With HSE06+D3(BJ), we obtain for ordered ZrS0.4Se0.8Te0.8 [No. 156] (remark: doubtful: it includes the strain energy of another functional's geometry) an E_form of -1.38 eV per atom.